Calculated properties

the 180° domain wall on (11-20) in wurtzite GaN, the armchair inversion boundary, at +4% biaxial strain across the polar axis by r2SCAN+rVV10 -> average bond length of Ga in the domain interior 1.985 Å, avg. Ga bond length, DW region 1.982 Å, mean bond length lav of Ga at the top of the barrier to domain-wall motion 1.996 Å
HBr adsorbed on the hydroxylated monoclinic ZrO2 (-111) surface (4.5 bridging OH/nm²), intact molecule, surface coverage 0.75 nm^-2 by r2SCAN+rVV10 (remark: at best metastable, as a reacted form is lower in r2SCAN+rVV10) -> shortest Br-Zr bond length between adsorbate and surface 3.11 Å, largest Δd(Br-H) on adsorption 0.006 Å
gaseous MoFCl3⁺, doublet, cation of: trichlorofluoromolybdenum by ωB97X-D3(BJ) -> net atomic charge of molybdenum in the Hirshfeld scheme 0.91 e, net atomic charge of fluorine in the Hirshfeld scheme -0.12 e, Hirshfeld charge on each Cl atom 0.07 e, Hirshfeld spin density on Mo 0.74, Hirshfeld spin density on F 0.03, lowest spin population on an individual chlorine atom from Hirshfeld analysis 0.04
the reaction BH2Cl* → BH2* + Cl* on Mo(321) by r2SCAN+rVV10//rev-vdW-DF2 (remark: the same calculation in rev-vdW-DF2 missed its lab check) -> ETS − EIS, with the adsorbed reactant as initial state 0.06 eV, transition-state energy referenced to the vapour-phase reactant -2.90 eV